Computed values

At the HSE06 level, tetragonal SrCuF$_{4}$ [I4/mcm] (remark: doubtful) shows a calculated max. energy gap near E$_{F}$ of 5.251 eV. According to revTPSS, the (10-10) surface of K2HfH6 [P-62m] (10.9 Å film) (remark: doubtful: it includes the strain energy of another functional's geometry) has a γ$_{surf}$ of 0.40 J/m2.